Simulation summary

[r2SCAN meta-GGA] CsThIr₄Ge₄ in P4/nmm: bulk elastic modulus = 63 GPa
[r2SCAN meta-GGA] GaVO₂ in R-3m: bulk elastic modulus = 120 GPa
[r2SCAN+rVV10] Cs2PtAu2 in Cmce: bulk elastic modulus = 41 GPa
[r2SCAN+U] RbLa₇Cu₁₆O₃₂ in P2: bulk elastic modulus = 145 GPa
[r2SCAN+D4] AgMo₆Te₆ in C2/m: bulk elastic modulus = 35 GPa
[r2SCAN meta-GGA] ScMgHf₁₄C₈N₈ in Pm: bulk elastic modulus = 251 GPa
[DFT-LDA] MAB phase Mo₂AlB₂ in Cmmm: bulk elastic modulus = 261 GPa
[r2SCAN meta-GGA] Sc₃HfB₆ in Amm2: bulk elastic modulus = 175 GPa
[r2SCAN+U] Fe₄As₂O₉ in P321: bulk elastic modulus = 41 GPa
[r2SCAN meta-GGA] NaZnIn₂(PO₄)₃ in C2/c: bulk elastic modulus = 91 GPa
[r2SCAN+U] KCu3O4 in P4/mmm: bulk elastic modulus = 61 GPa
[r2SCAN+rVV10] Cs₂NiC₂ in P-3m1: bulk elastic modulus = 35 GPa
[r2SCAN meta-GGA] VMo₂C₂ in Cmcm: bulk elastic modulus = 316 GPa
[r2SCAN+U+rVV10] YAgP₂S₆ in Cc: bulk elastic modulus = 27 GPa
[r2SCAN+rVV10] zirconium tungstate in P-1: bulk elastic modulus = 78 GPa [lab value: ZrW2O8 (cubic, P213): bulk modulus 72.5 GPa]
[r2SCAN+D4] NbSe2Br2 in C2/m: bulk elastic modulus = 24 GPa
[r2SCAN meta-GGA] AgInGeS₄ in Pna2₁: bulk elastic modulus = 30 GPa
[r2SCAN+U] V₇SiO₂₀ in P-1: bulk elastic modulus = 28 GPa
[r2SCAN+rVV10] Ta₂WMo₂O₁₄ in P1: bulk elastic modulus = 33 GPa
[r2SCAN meta-GGA] Ti₂V₄O₁₃ in C2/m: bulk elastic modulus = 177 GPa
[r2SCAN+rVV10] MgInSnAs3 in Imm2: bulk elastic modulus = 56 GPa
[r2SCAN meta-GGA] Zr₄O₆(OH)₄·H₂O in Cc: bulk elastic modulus = 66 GPa
[r2SCAN meta-GGA] ScIn(BO₃)₂ in R-3: bulk elastic modulus = 175 GPa
[r2SCAN meta-GGA] BeAl₄B₂O₁₀ in Pc: bulk elastic modulus = 194 GPa